{"compound": "CsCl-type LiHg", "space_group": "Pm-3m", "system": "neutral Hg vacancy, 32-atom cell", "method": "DFT (PBEsol)", "average outward relaxation of the first-neighbor shell around the defect [Å]": -0.075, "largest displacement magnitude among host-lattice atoms [Å]": 0.080}
{"compound": "beryllium bismuth iodide (Be2BiI)", "space_group": "P3m1", "system": "(11-20) face, film 10.3 angstroms in thickness", "method": "HSE06+D3(BJ)", "remark": "doubtful: the cells may differ in a second way, such as a distortion that only some of them made, so their differences needn't come from the stated change", "calculated min. direct gap [eV]": 2.013}